Calculated properties

MgZn2Te3 (Imm2) | DFT (r2SCAN) | formation energy -0.72 eV/atom
CaRh2Si (Pnma) | DFT (r2SCAN) | formation energy -0.75 eV/atom
Y4As3Se (I4/mmm) | DFT (r2SCAN) | formation energy -1.93 eV/atom
MgZr4N5 (C2/m) | DFT (r2SCAN) | formation energy -1.81 eV/atom
cuprous hexafluoroantimonate (R-3) | DFT (r2SCAN) | formation energy -2.18 eV/atom
Cr2Nb3O12 (P21212) | DFT (r2SCAN) | formation energy -2.34 eV/atom
orthorhombic dicalcium germanide | r2SCAN+rVV10 | formation energy -0.73 eV/atom
Fe3Ga2Si4 (Cmcm) | DFT (r2SCAN) | formation energy -0.14 eV/atom
LaNiZn (P-62m) | r2SCAN+rVV10 | formation energy -0.34 eV/atom
TiGa (Pnma) | DFT (r2SCAN) | formation energy -0.48 eV/atom
LaTa2Ge2 (I4/mmm) | DFT (r2SCAN) | formation energy -0.60 eV/atom
U2Co3Si (P63/mmc), treated as non-magnetic | DFT (r2SCAN) | formation energy -0.35 eV/atom
stibioclaudetite (SbAsO3) (P21/c) | r2SCAN+rVV10 | formation energy -1.39 eV/atom
K2AuBi (Cmcm) | DFT (r2SCAN) | formation energy -0.53 eV/atom
In4GeSe4 (Pa-3) | r2SCAN+rVV10 | formation energy -0.57 eV/atom
PtVO4 (I41md) | r2SCAN+U+rVV10 | formation energy -1.62 eV/atom